Relaxed structures from a DFT study of CH3 adsorbed on Si-terminated C54-TiSi2(111) precovered with 10.3 CH3 per nm²

They can include metastable forms and reference structures, such as a clean host or a free molecule. Learned potentials proposed many of the starting structures, and made any amorphous part.

A slab (C15H45Si48Ti24), relaxed in rev-vdW-DF2 with the first 30 atoms held:
132
Lattice="11.8869 0 0 -3.2621 11.4608 0 0 0 25" pbc="T T F"
Si 0.07 2.651 6
Si 6.014 2.651 6
Si 2.945 6.471 6
Si 8.889 6.471 6
Si -0.123 10.292 6
Si 5.82 10.292 6
Si 3.042 1.896 6.934
Si 8.986 1.896 6.934
Si -0.026 5.716 6.934
Si 5.917 5.716 6.934
Si 2.849 9.536 6.934
Si 8.792 9.536 6.934
Ti 5.072 0.384 7.256
Ti 11.016 0.384 7.256
Ti 2.004 4.204 7.256
Ti 7.947 4.204 7.256
Ti -1.065 8.024 7.256
Ti 4.879 8.024 7.256
Ti -0.968 3.448 8.19
Ti 4.975 3.448 8.19
Ti 1.907 7.269 8.19
Ti 7.85 7.269 8.19
Ti -1.162 11.089 8.19
Ti 4.782 11.089 8.19
Si 1.062 1.936 8.512
Si 7.005 1.936 8.512
Si 3.937 5.757 8.512
Si 9.88 5.757 8.512
Si 0.868 9.577 8.512
Si 6.812 9.577 8.512
Si 4.031 1.224 9.409
Si 6.916 4.994 9.441
Si 3.786 8.816 9.423
Si 9.933 1.232 9.475
Si 0.962 5.014 9.462
Si -2.164 8.861 9.453
Si 5.772 7.242 9.638
Si 2.916 3.421 9.697
Si -0.153 7.255 9.732
Si 2.704 11.06 9.658
Si 8.631 11.128 9.711
Si 8.928 3.45 9.822
Si -0.211 10.32 10.468
Si 5.661 10.284 10.515
Si 6.058 2.762 10.569
Si -0.014 2.649 10.773
Si 2.836 6.512 10.786
Si 8.767 6.56 10.767
Ti 4.857 4.932 10.96
Ti 1.787 8.838 11.03
Ti 7.668 8.833 11.043
Ti 7.857 1.046 11.056
Ti 2.121 1.172 11.104
Ti -1.08 5.058 11.058
Ti 4.774 7.979 11.795
Ti 5.068 0.376 11.852
Ti 10.69 0.369 11.884
Ti 1.987 4.275 11.92
Ti -1.189 8.128 11.915
Si 4.064 2.723 12.119
Ti 8 4.145 12.069
Si 6.711 6.389 12.177
Si -2.361 10.53 12.218
Si 0.768 6.456 12.279
Si 3.695 10.215 12.347
Si 10.628 3.161 12.81
Si -0.103 10.56 12.945
H 1.737 1.554 13.027
Si 6.083 9.849 13.044
Si 6.39 2.307 13.107
C 2.43 2.428 13.23
Si 8.893 1.733 13.309
Si 9.782 5.914 13.282
H 9.314 8.654 13.251
H 3.267 7.854 13.532
H 1.784 3.262 13.616
H 4.719 6.782 13.747
H -0.282 8.445 13.705
C 0.45 7.598 13.8
H 11.115 0.304 13.924
C 6.875 5.524 13.935
C 9.263 7.706 13.857
C -3.067 11.194 13.932
H 7.454 4.555 14.041
H 8.183 7.689 14.044
H 2.955 2.127 14.149
H 1.359 8.136 14.104
C 2.975 10.659 14.086
H 2.122 11.375 14.096
H 5.857 5.234 14.214
C 3.763 7.119 14.2
H 0.921 0.391 14.422
C -0.295 3.147 14.485
Si 2.666 5.582 14.465
H 0.333 2.254 14.569
H 4.489 3.851 14.599
H 0.334 4.038 14.602
H 0.079 7.009 14.645
H 2.609 9.742 14.571
H 8.615 10.344 14.598
H 7.275 6.171 14.728
H 3.748 11.11 14.714
H -2.11 7.908 14.81
C -0.19 10.618 14.903
C 6.127 2.21 15.036
C 6.133 9.488 14.954
H 4.008 7.636 15.14
H 6.469 8.452 15.118
C 9.065 1.394 15.201
H 5.072 1.98 15.237
C 9.826 5.382 15.154
H 3.048 0.2 15.262
H 10.897 3.12 15.327
C 3.816 4.333 15.309
H 9.438 4.367 15.291
H -1.079 10.101 15.29
H 0.698 10.145 15.339
H 10.109 1.151 15.436
H 5.124 9.572 15.381
H 8.464 0.541 15.535
H 6.72 1.432 15.516
H 6.367 3.165 15.525
H 6.795 10.16 15.518
H -1.065 5.435 15.613
H 9.172 6.062 15.717
H 8.778 2.269 15.801
H 3.235 3.55 15.824
H 4.418 4.846 16.078
C 1.703 6.007 16.088
H 1.313 7.029 16.171
H 0.886 5.306 16.316
H 2.449 5.883 16.891

A slab (C15H45Si48Ti24), relaxed in rev-vdW-DF2 with the first 30 atoms held:
132
Lattice="11.8869 0 0 -3.2621 11.4608 0 0 0 25" pbc="T T F"
Si 0.07 2.651 6
Si 6.014 2.651 6
Si 2.945 6.471 6
Si 8.889 6.471 6
Si -0.123 10.292 6
Si 5.82 10.292 6
Si 3.042 1.896 6.934
Si 8.986 1.896 6.934
Si -0.026 5.716 6.934
Si 5.917 5.716 6.934
Si 2.849 9.536 6.934
Si 8.792 9.536 6.934
Ti 5.072 0.384 7.256
Ti 11.016 0.384 7.256
Ti 2.004 4.204 7.256
Ti 7.947 4.204 7.256
Ti -1.065 8.024 7.256
Ti 4.879 8.024 7.256
Ti -0.968 3.448 8.19
Ti 4.975 3.448 8.19
Ti 1.907 7.269 8.19
Ti 7.85 7.269 8.19
Ti -1.162 11.089 8.19
Ti 4.782 11.089 8.19
Si 1.062 1.936 8.512
Si 7.005 1.936 8.512
Si 3.937 5.757 8.512
Si 9.88 5.757 8.512
Si 0.868 9.577 8.512
Si 6.812 9.577 8.512
Si 3.994 1.216 9.427
Si 0.943 5.014 9.409
Si 6.849 5.008 9.442
Si 3.819 8.816 9.431
Si -2.126 8.869 9.438
Si 9.953 1.168 9.468
Si -0.153 7.239 9.628
Si 8.831 3.438 9.725
Si 2.915 3.47 9.714
Si 5.758 7.28 9.705
Si 2.722 11.044 9.688
Si 8.721 11.073 9.733
Si 5.859 2.618 10.48
Si -0.042 2.671 10.581
Si 8.776 6.511 10.63
Si 2.91 6.452 10.79
Si -0.225 10.36 10.775
Si 5.708 10.359 10.778
Ti 1.783 8.753 10.92
Ti 7.903 1.17 11.046
Ti -1.099 4.953 11
Ti 7.688 8.758 11.002
Ti 2.033 1.285 11.061
Ti 4.906 4.871 11.181
Ti -1.197 8.116 11.725
Ti 5.021 0.466 11.815
Ti 11.022 0.355 11.897
Ti 1.793 4.141 11.915
Si 0.752 6.486 11.92
Ti 8.053 4.263 12.049
Ti 4.707 7.915 12.018
Si 6.802 6.487 12.121
Si 3.567 10.231 12.187
Si 9.949 2.623 12.254
Si -1.686 10.744 12.729
Si 3.798 2.581 12.788
Si 6.296 2.532 12.924
H 1.593 8.785 12.95
Si 0.507 2.209 13.116
C 0.772 8.025 13.117
Si 6.568 9.63 13.074
Si -1.589 6.121 13.157
Si 8.916 8.78 13.298
H -0.16 8.61 13.361
H 10.434 0.729 13.799
H 2.604 4.465 13.836
H 5.283 0.125 13.893
C 7.327 5.86 13.89
C 2.841 10.813 13.904
H 7.291 4.76 14.041
C 9.539 3.171 14.085
H 1.146 5.531 14.121
H 1.037 7.599 14.091
H 4.946 7.879 14.104
C 6.581 11.283 14.064
H 8.803 0.153 14.181
H 8.69 3.833 14.304
H 3.175 0.322 14.382
H 6.411 6.148 14.418
H 8.176 6.283 14.437
C 5.683 8.683 14.43
H 2.419 9.934 14.405
C -0.715 10.89 14.394
H 10.423 3.678 14.47
C 2.126 5.228 14.495
Si 3.419 6.614 14.648
H -0.071 10.028 14.614
H 3.594 11.264 14.562
H 9.362 2.267 14.679
C 3.66 2.616 14.737
C 6.631 2.355 14.848
H 7.602 1.87 14.992
C -1.188 6.017 15.04
H 5.09 9.368 15.05
C 0.407 2.067 15.055
H 2.627 2.726 15.062
H 6.39 8.136 15.064
H 6.971 11.001 15.055
H 4.048 1.7 15.196
H 4.226 3.454 15.153
C 8.883 8.831 15.222
H -1.418 10.991 15.232
H 5.883 1.736 15.349
H -0.532 5.177 15.301
H 1.198 1.404 15.424
H 11.334 1.652 15.387
H 6.664 3.323 15.371
H -0.695 6.947 15.364
H 0.534 3.046 15.54
H 1.972 4.714 15.458
H 5.258 5.004 15.547
H 9.781 5.906 15.638
H 8.336 7.975 15.644
H 1.818 8.475 15.635
H -1.971 8.777 15.588
H 8.432 9.75 15.622
C 4.64 5.83 15.917
C 2.652 7.831 15.943
H 5.31 6.584 16.359
H 3.434 8.486 16.36
H 4.021 5.431 16.74
H 2.285 7.203 16.774

A slab (C15H45Si48Ti24), relaxed in rev-vdW-DF2 with the first 30 atoms held:
132
Lattice="11.8869 0 0 -3.2621 11.4608 0 0 0 25" pbc="T T F"
Si 0.07 2.651 6
Si 6.014 2.651 6
Si 2.945 6.471 6
Si 8.889 6.471 6
Si -0.123 10.292 6
Si 5.82 10.292 6
Si 3.042 1.896 6.934
Si 8.986 1.896 6.934
Si -0.026 5.716 6.934
Si 5.917 5.716 6.934
Si 2.849 9.536 6.934
Si 8.792 9.536 6.934
Ti 5.072 0.384 7.256
Ti 11.016 0.384 7.256
Ti 2.004 4.204 7.256
Ti 7.947 4.204 7.256
Ti -1.065 8.024 7.256
Ti 4.879 8.024 7.256
Ti -0.968 3.448 8.19
Ti 4.975 3.448 8.19
Ti 1.907 7.269 8.19
Ti 7.85 7.269 8.19
Ti -1.162 11.089 8.19
Ti 4.782 11.089 8.19
Si 1.062 1.936 8.512
Si 7.005 1.936 8.512
Si 3.937 5.757 8.512
Si 9.88 5.757 8.512
Si 0.868 9.577 8.512
Si 6.812 9.577 8.512
Si 4.006 1.215 9.423
Si 0.975 5.009 9.429
Si 3.801 8.825 9.424
Si 9.94 1.224 9.467
Si 6.923 4.987 9.454
Si -2.201 8.869 9.507
Si 2.918 3.426 9.699
Si 8.894 3.429 9.744
Si 5.795 7.245 9.668
Si -0.162 7.274 9.69
Si 2.7 11.049 9.662
Si 8.647 11.132 9.769
Si 5.986 2.698 10.546
Si -0.253 10.276 10.501
Si 5.696 10.287 10.547
Si 2.887 6.502 10.714
Si -0.03 2.669 10.803
Si 8.766 6.522 10.816
Ti -1.066 5.043 10.901
Ti 7.863 1.059 11.028
Ti 4.9 4.922 11.035
Ti 1.778 8.8 11.012
Ti 2.073 1.18 11.14
Ti 7.68 8.803 11.319
Ti 5.059 0.423 11.833
Ti 4.764 7.979 11.819
Ti 10.665 0.449 11.9
Ti 7.941 4.125 11.948
Ti 1.988 4.264 11.913
Ti -1.138 8.118 11.876
Si 0.854 6.474 12.037
Si 3.987 2.713 12.148
Si 6.758 6.408 12.28
Si 3.668 10.234 12.251
Si -2.496 10.502 12.513
Si 10.443 3.373 12.758
Si -0.197 10.812 12.91
H 1.69 1.555 13.082
Si 6.3 2.442 13.094
H 1.648 8.791 13.068
Si 6.048 9.862 13.098
H -1.214 6.48 13.162
Si 8.828 1.83 13.279
C 2.294 2.484 13.292
C 0.899 7.973 13.261
H 3.353 7.84 13.466
H 1.551 3.254 13.632
Si 8.723 8.318 13.637
H -0.041 8.508 13.554
H 11.283 0.97 13.763
H 5.319 0.052 13.926
H 4.737 6.734 13.902
C -1.892 6.911 13.946
C 2.922 10.8 13.946
C 0.051 0.088 14.028
H 7.771 4.679 14.05
C 7.099 5.586 14.029
H 9.402 6.011 14.148
H 2.833 2.238 14.219
C 3.736 7.097 14.202
H 1.217 7.571 14.23
H 0.051 4.553 14.413
H 6.132 5.226 14.399
Si 2.598 5.568 14.378
H 0.894 0.579 14.534
C -0.658 3.721 14.48
H 2.565 9.93 14.518
H 3.694 11.313 14.521
H 7.518 6.256 14.792
H -1.293 7.134 14.838
H 8.113 10.988 14.774
H -0.15 2.861 14.943
H 4.591 4.157 14.915
C -0.148 10.748 14.86
C 6.039 2.305 15.021
C 5.781 9.661 15.008
C 8.992 1.622 15.186
H 4.969 2.156 15.215
H 10.419 4.033 15.16
H 3.852 7.643 15.152
H 4.716 9.75 15.247
H 0.556 9.975 15.201
H 3.474 0.249 15.261
H 6.098 8.651 15.301
H -1.13 10.529 15.292
H 10.045 1.435 15.438
H 6.566 1.466 15.477
H 6.358 3.218 15.545
C 3.708 4.482 15.465
C 8.678 8.683 15.538
H 8.411 0.782 15.583
H 0.385 6.434 15.583
H 6.323 10.392 15.622
H 8.677 2.534 15.711
C 1.374 6.023 15.816
H 3.197 3.591 15.861
H -2.167 8.797 15.873
H 8.1 9.528 15.907
H 8.288 7.777 16.033
H 4.038 5.08 16.333
H 1.203 5.109 16.407
H 1.894 6.74 16.476

A slab (C14H42Si48Ti24), relaxed in rev-vdW-DF2 with the first 30 atoms held:
128
Lattice="11.8869 0 0 -3.2621 11.4608 0 0 0 25" pbc="T T F"
Si 0.07 2.651 6
Si 6.014 2.651 6
Si 2.945 6.471 6
Si 8.889 6.471 6
Si -0.123 10.292 6
Si 5.82 10.292 6
Si 3.042 1.896 6.934
Si 8.986 1.896 6.934
Si -0.026 5.716 6.934
Si 5.917 5.716 6.934
Si 2.849 9.536 6.934
Si 8.792 9.536 6.934
Ti 5.072 0.384 7.256
Ti 11.016 0.384 7.256
Ti 2.004 4.204 7.256
Ti 7.947 4.204 7.256
Ti -1.065 8.024 7.256
Ti 4.879 8.024 7.256
Ti -0.968 3.448 8.19
Ti 4.975 3.448 8.19
Ti 1.907 7.269 8.19
Ti 7.85 7.269 8.19
Ti -1.162 11.089 8.19
Ti 4.782 11.089 8.19
Si 1.062 1.936 8.512
Si 7.005 1.936 8.512
Si 3.937 5.757 8.512
Si 9.88 5.757 8.512
Si 0.868 9.577 8.512
Si 6.812 9.577 8.512
Si 4.008 1.227 9.412
Si 0.982 5.016 9.434
Si 3.774 8.828 9.436
Si 9.942 1.219 9.481
Si 6.922 4.989 9.452
Si -2.217 8.853 9.518
Si 2.729 11.048 9.631
Si 2.916 3.426 9.699
Si -0.149 7.28 9.712
Si 5.788 7.257 9.689
Si 8.892 3.423 9.761
Si 8.659 11.133 9.78
Si -0.291 10.262 10.454
Si 5.998 2.715 10.554
Si 5.687 10.291 10.552
Si 2.885 6.533 10.736
Si -0.015 2.664 10.81
Si 8.765 6.517 10.838
Ti -1.062 5.042 10.907
Ti 4.889 4.941 11.003
Ti 7.86 1.053 11.053
Ti 2.098 1.163 11.149
Ti 1.738 8.846 11.098
Ti 7.661 8.808 11.352
Ti 5.018 0.431 11.722
Ti 10.728 0.449 11.915
Ti 2.017 4.255 11.924
Ti 4.776 8.004 11.858
Ti -1.128 8.104 11.912
Ti 7.899 4.07 11.978
Si 4.028 2.723 12.136
Si 0.856 6.458 12.06
Si 3.67 10.274 12.108
Si 6.765 6.387 12.303
Si -2.464 10.46 12.565
Si 10.45 3.352 12.752
Si -0.11 10.642 12.843
H 1.758 1.495 13.089
Si 6.316 2.253 13.108
Si 5.946 10.052 13.093
H 1.679 8.724 13.225
Si 8.871 1.788 13.312
C 2.34 2.444 13.282
H -1.196 6.479 13.26
C 0.925 7.899 13.357
H 3.376 7.757 13.495
H 1.583 3.194 13.632
Si 8.654 8.237 13.632
H -0.017 8.403 13.679
H 11.374 0.908 13.857
H 7.767 4.598 14.047
C 7.101 5.513 14.036
H 4.843 6.791 13.994
C -1.905 6.899 14.018
C 0.144 0.026 14.113
H 2.897 2.213 14.202
H 9.415 5.985 14.235
C 3.8 7.054 14.246
H 1.243 7.407 14.286
H 0.109 4.535 14.352
H 6.133 5.151 14.393
Si 2.774 5.437 14.382
C -0.619 3.723 14.453
H 1.005 0.491 14.613
H 4.764 3.903 14.838
H 7.523 6.157 14.819
C 0.141 10.644 14.775
C 5.971 1.684 14.935
H -0.125 2.862 14.928
H -1.341 7.174 14.921
H 8.208 10.917 14.857
C 5.522 9.98 14.981
H 1.188 10.407 15.017
H 6.35 0.665 15.102
H 4.884 1.657 15.079
H 10.482 4.074 15.142
H 4.478 10.308 15.102
H 3.184 0.181 15.185
C 8.976 1.73 15.23
H 3.816 7.62 15.192
H 5.58 8.934 15.315
H -0.517 9.919 15.277
C 3.939 4.331 15.418
H 10.008 1.503 15.534
C 8.441 8.617 15.506
H 8.713 2.716 15.64
H 6.157 10.598 15.627
H 8.318 0.989 15.687
H 6.395 2.353 15.697
H 0.585 6.257 15.658
H 7.638 9.29 15.801
H 3.392 3.499 15.89
C 1.558 5.788 15.855
H -2.492 9.023 15.881
H 8.281 7.657 16.025
H 4.366 4.935 16.239
H 1.345 4.832 16.358
H 2.097 6.422 16.581
